Crystal & Symmetry & System & Theory & Calculated energy gap [eV] \\
\hline
rhombohedral Sc$_3$GaN$_4$ & R$\bar{3}$m, no. 166 & keeping the Sc$_3$InN$_4$ lattice & GGA-PBEsol & 0.53 \\